Calculations on MnRhNiAl (F-43m) with DFT-r2SCAN yield a computed band gap of 0.00 eV.
With DFT-PBEsol, we obtain for a (110) slab of gallium(III) nitride (GaN) (thickness ~8 Å, In replacing the outermost Ga atoms) a computed band gap of 0.00 eV.